DFT results

ordered Hf₀.₂₅Zr₀.₂₅Ti₀.₅N (Pmmm) by GGA-PBEsol → N(E) within ~0.2 eV of E_F 0.398 states/eV per atom